Computed values

Within r²SCAN+rVV10, Zn adatom on bare TiN(111), Ti-terminated (remark: this method missed its lab check on barriers; the program warned about an electronic state; the slab's magnetism may be an artefact) is found to have a hopping diffusion barrier E_hop along the lowest-barrier direction of 0.119 eV.